Calculations on the initial uptake of SiCl4 with no inhibitor on Ge(100)-(2×1), with one H on each dimer atom versus amorphous SiO2 with 4.1 OH per nm² (precursor at 10 Pa) with transition-state theory on optB88-vdW//r2SCAN+rVV10 (no better than guessing on published processes) (remark: r2SCAN+rVV10 missed its lab check on sticking probabilities; first steps on ideal surfaces, not a film's selectivity; one patch of a glass that a learned potential made; the limits are for a further step that takes 1 s or no time; the reference surface relaxed to a lower form; the slab has a lower form; this approach missed its lab check on selectivity) yield a lower bound on log10 of the ratio of the uptake rate on H-terminated Ge to that on SiO$_2$ at 400 °C of -4.1, a lower bound on log10 of the ratio of the uptake rate on H-terminated Ge to that on SiO$_2$ at 500 °C of -3.5, a lower bound on log10 of the ratio of the uptake rate on H-terminated Ge to that on SiO$_2$ at 600 °C of -2.9, an upper bound on log10 of the ratio of the uptake rate on H-terminated Ge to that on SiO$_2$ at 400 °C of -2.4, an upper bound on log10 of the ratio of the uptake rate on H-terminated Ge to that on SiO$_2$ at 500 °C of -2.0 and an upper bound on log10 of the ratio of the uptake rate on H-terminated Ge to that on SiO$_2$ at 600 °C of -1.6.